Simulation summary

| Compound | Space group | Method | Voigt–Reuss–Hill shear modulus [GPa] | Polycrystalline Young's modulus (Hill) [GPa] | Poisson's ratio from the Hill-averaged bulk and shear moduli |
|---|---|---|---|---|---|
| In5Ga3Te4Se4 | Cm, #8 | PET-MAD-S 1.6+D3(BJ) (machine-learned potential) | 14.80 | 36.86 | 0.245 |